DFT results

We ran LAK on r2SCAN geometries on a Ga atom (bonded to 4 O at 1.84 to 1.85 Å) (the lower in coupling of 2 such) in a-InGaZnO₄ (cooling rate 270 K/ps) (pristine structure from quench run 6) (remark: such values missed their lab check; a learned potential made the glass) and found that its C_Q(⁷¹Ga) is 10.5 MHz.